Compound	Symmetry	System	Functional	Remark	E_vac − E_CBM [eV]
CuAsO₂	-	ultrathin sheet	HSE06	-	1.91
KNaPH	P3m1	(11-20) surface, 9.9 Å film	r2SCAN	-	2.02
Cs₂TiF₆	Fm3̄m	(110) surface plane, 12.7 Å thick film	HISS+SOC	-	2.43
B₃PAsSb	Cm	(010) surface plane, 6.8 Å thick film	PBEsol	-	4.88
CsAcS₂	R3̄m	(112̄0) surface plane, 11.1 Å thick film	r2SCAN	-	1.48
Pb₂CdSTe₂	P3̄m1	(112̄0) surface plane, 8.7 Å thick film	HSEsol	-	3.73
YAsSe	Pnma	(010) surface, 7.7 Å film	HSE06	-	4.60
MgLa₂HfO₆	R3̄	(112̄0) surface plane, 8.6 Å thick film	BEEF-vdW	-	2.57
ordered In₀.₄Al₀.₆Sb	Imm2	(100) surface plane, 8.9 Å thick film	sX-LDA	-	4.08
MgGeN₂	I4̄2d	(110) surface plane, 10.0 Å thick film	revTPSS	-	3.32
In2Ga4Te5Se	-	neutral Se-on-Te antisite (site 5 of 5) in a sheet, 36-atom cell	HSEsol	doubtful	3.51
Ag₂PdSnF₈	P1̄	(110) surface plane, 11.2 Å thick film	vdW-DF-cx	-	5.61
ordered Sn₀.₅Ge₀.₅	P6₃/mmc	(0001) surface plane, H-terminated 14.1 Å slab	HSEsol	doubtful: this k-mesh is coarse for a metal	4.30
CsBiSTe	R3m	(11-20) surface, 8.7 Å film	sX-LDA	-	2.47
HgGeSe	P2₁/m	(010) surface plane, 9.9 Å thick film	TASK	-	3.45
Tl₂HgSe₂	Pbam	(010) surface plane, 22.8 Å thick film	HISS	-	4.38